B3C5Y2 [Amm2, orthorhombic]
functional: DFT-PBE
volume: 10 Å³/atom

Br2Mn [P-3m1, trigonal]
functional: r²SCAN+U+rVV10
volume: 26 Å³/atom